Calculated properties

| crystal | system | theory | remark | transition level ε(1+/1-) measured down from the CBM [eV] |
|---|---|---|---|---|
| chlorine incorporated in place of oxygen in a low-density amorphous InGaZnO4 network (mass density 5.53 g/cm³) | on the oxygen site formerly bound to zinc at 2.07 and 2.17 Å and to indium at 2.09 and 2.15 Å | DD-PBE0 | a learned potential made the glass; not checked against measurements; one site in one model | -0.01 |